- ScV3O4Cl4 in Fmm2: MS1 (remark: doubtful: it includes the strain energy of another functional's geometry) mixing energy relative to ScOCl and VOCl in the Pmmn structure 5.764 meV/atom